anatase (titanium(IV) oxide), under biaxial strain of +1.6% in the (001) plane by PBEsol -> energy relative to the unstrained cell 5.020 meV/atom, mean in-plane stress, positive in tension 4.649 GPa
monoclinic silicon(IV) oxide (SiO₂) [P2₁/c, monoclinic], under biaxial strain of -0.8% in the (001) plane by non-SCC DFTB (tight binding) -> energy relative to the unstrained cell 0.035 meV/atom, mean in-plane stress, positive in tension -0.226 GPa
hexagonal BaTiAs₂ [P6₃/mmc, hexagonal], under biaxial strain of +3.6% in the (0001) plane by SevenNet-0 (machine-learned potential) -> energy relative to the unstrained cell 13.96 meV/atom, mean in-plane stress, positive in tension 2.413 GPa
trigonal Ga₂PSb [P3m1, trigonal], [11̄00] axis strained uniaxially by -1% by PET-OMat-S (machine-learned potential) -> energy relative to the unstrained cell 0.590 meV/atom, uniaxial stress, positive in tension -0.774 GPa
tetragonal MoPd₄ [I4/m, tetragonal], under biaxial strain of +2% in the (001) plane by MEAM (force field) -> energy relative to the unstrained cell 5.563 meV/atom, mean in-plane stress, positive in tension 2.818 GPa
Mo2SSe2Te [R3m], -1.2% biaxial strain in the (0001) plane by rVV10 -> energy relative to the unstrained cell 3.781 meV/atom, mean in-plane stress, positive in tension -2.374 GPa
orthorhombic GeSi₃ [Cmcm, orthorhombic], under biaxial strain of -2.25% in the (001) plane by Tersoff (force field) -> energy relative to the unstrained cell 13.18 meV/atom, mean in-plane stress, positive in tension -4.681 GPa
trigonal CaMn₂As₂ [P3̄m1, trigonal], under biaxial strain of +1% in the (0001) plane by SevenNet-l3i5 (machine-learned potential) (remark: not the ground state) -> energy relative to the unstrained cell 1.263 meV/atom, mean in-plane stress, positive in tension 1.015 GPa
rhombohedral boron nitride, (0001) plane strained biaxially by +2%, remaining dimensions unchanged by LDA -> energy relative to the unstrained cell 22.29 meV/atom, mean in-plane stress, positive in tension 21.30 GPa
gamma-Si3N4 [Fd-3m], +1.5% uniaxial strain along [111] by r²SCAN -> energy relative to the unstrained cell 4.353 meV/atom, uniaxial stress, positive in tension 11.49 GPa
spinel magnesium orthogermanate, under biaxial strain of +1% in the (001) plane by LDA -> energy relative to the unstrained cell 1.836 meV/atom, mean in-plane stress, positive in tension 3.043 GPa
In2NP [P3m1], -0.75% biaxial strain in the (0001) plane by HSE06 -> energy relative to the unstrained cell 1.222 meV/atom, mean in-plane stress, positive in tension -1.239 GPa